## amorphous SiO2 slab bearing 4.1 OH per square nanometer of surface, band of the Si-O stretch of O bonded to Hf and Si (mixed with the bend of OH bonded to Hf and Si; motion of the slab's own bonds; the lower in wavenumber of 2 such; one mode per cell) at the reacting site before the step O-H* + (O)2HfCl2* → (O)3HfCl* + HCl (earlier: HfCl4 binds at O-H and loses Cl as HCl, then the grafted group loses Cl as HCl to another O-H), cell area 1.5 nm²
rev-vdW-DF2 results
remark: one small patch, and a learned potential made the glass
avg. bond length (stretching bonds): 1.616 Å

## bare β-Si3N4(0001), band of the antisymmetric Si-N stretch of N bonded to Hf and two Si (3 modes per cell) at the reacting site after the step HfCl4 → HfCl3* + Cl*, 1.5 nm² cell
rev-vdW-DF2 results
remark: the product may have lower forms
avg. bond length (stretching bonds): 1.732 Å